Within HSE, a Ge vacancy near the interface of coherently strained Si0.5Ge0.5 on a Si(001) substrate (3.5 angstroms inside the Si0.5Ge0.5 from interface 1, at a site with 2 Ge and 2 Si bonds) (remark: one site in one model; a nearby site is lower; a lower state of another sort isn't counted; this method missed its lab check) is found to have a defect level above the Si0.5Ge0.5 VBM for a change of charge from 0 to -1 with atoms frozen in the initial-state geometry of 0.47 eV, an E_rel (q: 0 → -1, after the vertical transition) of 0.15 eV, a defect level above the Si0.5Ge0.5 VBM for a change of charge from -1 to 0 with atoms frozen in the initial-state geometry of 0.17 eV, an E_rel (q: -1 → 0, after the vertical transition) of 0.14 eV and a 1D configuration coordinate offset ΔQ, charge states 0/-1 of 3.1 amu^½ Å.
Within r²SCAN+rVV10 on rescaled rev-vdW-DF2 geometries, Mn in place of one Ru atom 2.1 Å below the Ru(0001) surface (remark: the same calculation in rev-vdW-DF2 missed its lab check on pure metals) is found to have a substitutional defect formation energy E_f (μ_Mn from the isolated atom, μ_Ru from the elemental solid) of -3.58 eV and a ΔE_seg (this site minus the equivalent site at 4.2 Å depth) of -0.19 eV.
charge-compensated Al-doped tetragonal HfO2 (P42/nmc) with Al on 6.25% of cation sites and vacancies on 1.56% of O sites (epitaxially strained to the (111) plane of the polar phase at -3% biaxial strain, in its own lowest-energy orientation, single Hf30Al2O63 SQS) was studied in r²SCAN (remark: not checked against measurements; the tetragonal cell is distorted, and is tetragonal only on average), where its smallest of the three pseudocubic lattice parameters equals 5.057 angstrom, its intermediate pseudo-cubic cell parameter equals 5.098 angstrom and its max(apc, bpc, cpc) equals 5.227 angstrom.
Within r²SCAN, an O atom (bonded to 1 In and 2 Zn; 3.53 Å from the defect) at interstitial H (charge +1; as a hydroxyl; nearest metals Ga at 2.5 Å, Zn at 2.5 Å, Zn at 2.5 Å, Zn at 2.6 Å and Ga at 3.0 Å) in amorphous InGaZnO4 (remark: such values missed their lab check; a learned potential made the glass) is found to have a C_Q (e²qQ/h) of ¹⁷O of 3.30 MHz and a quadrupolar asymmetry of 0.37.
Within rev-vdW-DF2, the dissociation of adsorbed C2H2 into 2 adsorbed CH on Si-terminated TiSi(210) (b < c < a setting) (remark: this method missed its lab check) is found to have an activation energy from the adsorbed reactant of 1.34 eV and a transition-state energy relative to the gas-phase reactant of -1.24 eV.
the reaction ScCp3(g) + 3/2 [Al(N(CH3)2)3]2(g) → Al3Sc(s) + 9 CH3NCH2(g) + 15/2 C2H2(g) + 9/2 H2(g) was studied in RPBE//rev-vdW-DF2 (remark: this method missed its lab check, putting depositions too far uphill), where its reaction energy without zero-point or thermal corrections equals 26.97 eV, its reaction Gibbs energy at 200 °C with all gaseous species at partial pressures of 1 bar equals 10.30 eV, its reaction Gibbs energy at 300 °C with all gaseous species at partial pressures of 1 bar equals 7.33 eV and its reaction Gibbs energy at 400 °C with all gaseous species at partial pressures of 1 bar equals 4.34 eV.
Within r²SCAN, N at the Σ3(110) twist GB in bcc Mo (interstitial segregant, 4.75 atoms/nm² of boundary) is found to have a nearest-neighbour N–Mo spacing (minimum) of 2.05 angstrom, a Bader charge on the nitrogen solute of -1.51 e and an extra boundary-normal displacement of the grains compared with the clean boundary (positive = expansion) of 0.22 angstrom.
HfO2 (polar orthorhombic, No. 29) doped with Ba and Mo on 6.25% and 6.25% of the cation sites respectively (zero stress, single Hf28Ba2Mo2O64 SQS, single domain, axis 1 ∥ long axis, axis 3 ∥ P (fluorite reference)) was studied in GGA-PBEsol (remark: not checked against measurements; uncertain, as one strain is very soft), where its piezoelectric modulus d33 equals -3.4 pm/V, its piezoelectric modulus d31 equals -10.9 pm/V, its piezoelectric modulus d32 equals -0.4 pm/V, its piezoelectric modulus d15 equals -4.0 pm/V and its piezoelectric modulus d24 equals 9.6 pm/V.